DFT results

Crystal	Space group	Functional	Remark	E_mix (ref. Al₂PAs and Al₂SbAs, both R3m) [meV/atom]
Al₆SbP₂As₃	Cm, monoclinic	PBE0	doubtful: it includes the strain energy of another functional's geometry	1.561
Al₆Sb₂PAs₃	Cm, monoclinic	r2SCAN	doubtful: it includes the strain energy of another functional's geometry	1.135